Calculated properties

Task: estimate the rev-vdW-DF2 result for dissociation of adsorbed SiCl3 into SiCl2* and Cl* on Si-terminated CoSi2(111) (remark: this method missed its lab check).
Answer: E_TS − E_IS, with the adsorbed reactant as initial state 0.36 eV

Task: estimate the rev-vdW-DF2 result for CH3C(O)NC(ads) → CH3CO(ads) + CN(ads) on Cu(111) (remark: this method missed its lab check).
Answer: E_TS − E_IS, with the adsorbed reactant as initial state 1.19 eV

Q: What does optB88-vdW//rev-vdW-DF2 give for the reaction Al(acac)(CH3)2* → Al(CH3)2* + acac* on Ru(0001) (acac: acetylacetonate) (remark: the same calculation in rev-vdW-DF2 missed its lab check; a pose with a barely broken bond is lower; only an estimate, as no saddle converged; further bonds break past the saddle)?
A: The E_TS − E_IS, with the adsorbed reactant as initial state is 1.14 eV.

Task: estimate the optB88-vdW//rev-vdW-DF2 result for dissociation of adsorbed SiCl3CH3 into SiCl2CH3* and Cl* on Si-terminated NbSi2(10-12) (remark: the same calculation in rev-vdW-DF2 missed its lab check).
Answer: E_TS − E_IS, with the adsorbed reactant as initial state 0.57 eV and transition-state energy referenced to the vapor-phase reactant 0.03 eV

Task: estimate the r²SCAN+rVV10//rev-vdW-DF2 result for the decomposition of chemisorbed or physisorbed Al(CH3)ClI to surface-bound Al(CH3)Cl and I on Al/Sc-terminated Al3Sc(111) (remark: the same calculation in rev-vdW-DF2 missed its lab check).
Answer: E_TS − E_IS, with the adsorbed reactant as initial state 0.09 eV and transition-state energy referenced to the vapor-phase reactant -2.06 eV

Task: estimate the r²SCAN+rVV10//rev-vdW-DF2 result for Ta(NH2)Br* dissociation to Ta(NH)Br* + H* over ε-TaN(10-11) with N termination (remark: the same calculation in rev-vdW-DF2 missed its lab check).
Answer: E_TS − E_IS, with the adsorbed reactant as initial state 0.91 eV

Task: estimate the r²SCAN+rVV10//rev-vdW-DF2 result for the reaction Co(Cp)* → Co(cyclo[CCHCHCHCH])* + H* on Co(0001) (remark: the same calculation in rev-vdW-DF2 missed its lab check).
Answer: E_TS − E_IS, with the adsorbed reactant as initial state 1.04 eV

Task: estimate the RPBE//rev-vdW-DF2 result for the reaction Ti(N(CH3)2)(NH2)(Cp)* → Ti(N(CH3)2)Cp(NH)* + H* on N/Ti-terminated TiN(100).
Answer: E_TS − E_IS, with the adsorbed reactant as initial state 0.98 eV

Task: estimate the rev-vdW-DF2 result for the reaction CO* → C* + O* on Si-terminated PtSi(011) (axes b < a < c) (remark: this method missed its lab check; the surface itself rearranges; a much lower path may exist).
Answer: E_TS − E_IS, with the adsorbed reactant as initial state 2.24 eV and transition-state energy referenced to the vapor-phase reactant 1.60 eV

Q: What does RPBE//rev-vdW-DF2 give for the reaction Ni(cyclo[CCHCHCHCH])(CH2CHCH2)* → Ni(CH2CHCH2)* + cyclo[CCHCHCHCH]* on Ni-terminated δ-Ni2Si(100) (axes b < a < c)?
A: The E_TS − E_IS, with the adsorbed reactant as initial state is 0.49 eV.

Task: estimate the rev-vdW-DF2 result for the decomposition of chemisorbed or physisorbed CH3C(CH)O to surface-bound CH3CCH and O on Ni/Si-terminated NiSi(111) (remark: this method missed its lab check).
Answer: E_TS − E_IS, with the adsorbed reactant as initial state 1.05 eV

Task: estimate the RPBE//rev-vdW-DF2 result for CH2CNHC* dissociation to CH2CNC* + H* at the (111) surface of nickel.
Answer: E_TS − E_IS, with the adsorbed reactant as initial state 1.22 eV

Q: What does rev-vdW-DF2 give for cleavage of SiHN(CH3)2* into N(CH3)2* and SiH* on MnP-type RhSi(011) terminated by Si (axis convention b < a < c) (remark: this method missed its lab check; the top lies below the separated reactants or products)?
A: The E_TS − E_IS, with the adsorbed reactant as initial state is 0.55 eV.

Q: What does r²SCAN+rVV10//rev-vdW-DF2 give for the reaction Al(CH3CH(CH2)CH3)(acac)* → Al(CH3CH(CH2)CH3)* + acac* on Al-terminated θ-CuAl2(001) (acac: acetylacetonate) (remark: the same calculation in rev-vdW-DF2 missed its lab check; DFT didn't follow the whole path)?
A: The E_TS − E_IS, with the adsorbed reactant as initial state is 0.95 eV.

Task: estimate the optB88-vdW//rev-vdW-DF2 result for CO_ad → C_ad + O_ad on the (211) surface of Rh (remark: the same calculation in rev-vdW-DF2 missed its lab check).
Answer: E_TS − E_IS, with the adsorbed reactant as initial state 1.78 eV and transition-state energy referenced to the vapor-phase reactant -0.33 eV

Task: estimate the RPBE//rev-vdW-DF2 result for SiH2Br2* → SiHBr2* + H* on the Si-terminated tetragonal WSi2(112) surface (remark: the reactant is unbound in this method, so this means little).
Answer: E_TS − E_IS, with the adsorbed reactant as initial state 0.68 eV

Task: estimate the RPBE//rev-vdW-DF2 result for the cyclo[CH2CH2CH2CH2CH2CH2](a) → cyclo[CH2CH2CH2CH2CH2CH](a) + H(a) step on a RuAl(100) slab with Al termination (remark: the reactant is unbound in this method, so this means little).
Answer: E_TS − E_IS, with the adsorbed reactant as initial state 1.66 eV

Task: estimate the r²SCAN+rVV10//rev-vdW-DF2 result for SiCl2* dissociation to SiCl* + Cl* at the (111) surface of molybdenum (remark: the same calculation in rev-vdW-DF2 missed its lab check; further bonds break past the saddle).
Answer: E_TS − E_IS, with the adsorbed reactant as initial state 0.11 eV and transition-state energy referenced to the vapor-phase reactant -3.74 eV

Q: What does rev-vdW-DF2 give for SiHF* → SiF* + H* on the Si-terminated tetragonal MoSi2(112) surface (remark: this method missed its lab check; the surface itself rearranges)?
A: The E_TS − E_IS, with the adsorbed reactant as initial state is 0.64 eV.

Task: estimate the RPBE//rev-vdW-DF2 result for the reaction MoO(OH)* → MoO* + OH* on Mo/N-terminated β-Mo2N(001).
Answer: E_TS − E_IS, with the adsorbed reactant as initial state 1.45 eV

Task: estimate the r²SCAN+rVV10//rev-vdW-DF2 result for Co(CH2CHCH2)(CO)2(ads) → Co(CH2CHCH2)(CO)(ads) + CO(ads) on mixed-terminated (Al/Co) CoAl(110) (remark: the same calculation in rev-vdW-DF2 missed its lab check; the energy of spin polarization is rev-vdW-DF2's; may be too high, as its change with spin is borrowed; an earlier saddle may be higher; the slab's lower magnetic state isn't used).
Answer: E_TS − E_IS, with the adsorbed reactant as initial state 0.32 eV

Q: What does optB88-vdW//rev-vdW-DF2 give for the reaction CH2CCHCCH* → CH2CCHCC* + H* on Al/Ni-terminated NiAl(110) (remark: the same calculation in rev-vdW-DF2 missed its lab check)?
A: The E_TS − E_IS, with the adsorbed reactant as initial state is 0.94 eV and the transition-state energy referenced to the vapor-phase reactant is -1.86 eV.

Q: What does rev-vdW-DF2 give for the reaction Al(C2H5)3Br* → Al(C2H5)3* + Br* on Al-terminated Al3Ta(110) (remark: this method missed its lab check; the barrier may be too low, as DFT didn't follow the whole path)?
A: The E_TS − E_IS, with the adsorbed reactant as initial state is 0.39 eV.

Q: What does optB88-vdW//rev-vdW-DF2 give for the fragmentation of adsorbed Ta(CH2)(CH3)2Cl2 into Ta(CH3)2Cl2 and CH2 adspecies on Si-terminated TaSi2(10-12) (remark: the same calculation in rev-vdW-DF2 missed its lab check; the barrier may be far too high, as the path may not begin at the reactant's lowest pose)?
A: The E_TS − E_IS, with the adsorbed reactant as initial state is 0.82 eV.